First-principles data

1. low-density amorphous InGaZnO4 (5.53 g/cm³), O atom (neighbours In at 2.08 Å (which has 4 O), In at 2.18 Å (5 O), In at 2.28 Å (6 O), In at 2.33 Å (5 O); 2.65 Å from the defect) at an O vacancy (charge +2; the missing O was bonded to 3 In and 1 Ga; nearest metals In at 1.7 Å, Ga at 2.5 Å, In at 2.5 Å, In at 2.6 Å and Zn at 3.0 Å), 1 eV line broadening, absolute energy scale set by the measured peak of ZnO: LAK with a full core hole on r2SCAN geometries (remark: such values missed their lab check; a learned potential made the glass; includes a lasting rearrangement of the glass) O K-edge XANES onset energy at σ = 0.25 Mb 531.36 eV, normalized first moment of the O K-edge XAS spectrum over 528–548 eV 538.01 eV, E_peak (O K-edge XAS, peak 1 of 2) 532.7 eV, energy position of oxygen K-edge XANES peak 2 of 2 537.2 eV